Calculated properties

At the r2SCAN meta-GGA level, ordered CoGa0.5Al0.5 [P4/mmm, tetragonal] shows a ΔEf of -0.4 eV per atom. At the r2SCAN meta-GGA level, Cr1 H6 Li3 [R-3c, rhombohedral] shows a ΔEf of -0.3 eV per atom. According to r2SCAN meta-GGA, BaScHO2 [P3221] has a ΔEf of -2.7 eV per atom. At the r2SCAN meta-GGA level, Ca1 Pd1 Pt1 Si2 [I-4m2, tetragonal] shows a ΔEf of -0.9 eV per atom.